Calculated properties

| Formula | Symmetry | Functional | Calculated bandgap energy [eV] |
|---|---|---|---|
| AgBa2IO6 | I4/m | HSE | 1.88 |